First-principles data

Au at the Σ3 symmetric tilt boundary with (112) boundary plane and [1-10] tilt axis in fcc Cu (1 solute atom per 0.63 nm²) was studied in PBEsol (remark: only its sign in r2SCAN was checked against measurements), where its solute-induced change in the work of separation per solute atom in the Rice-Wang model, solute staying where cleavage leaves it (negative = embrittling) equals -0.26 eV.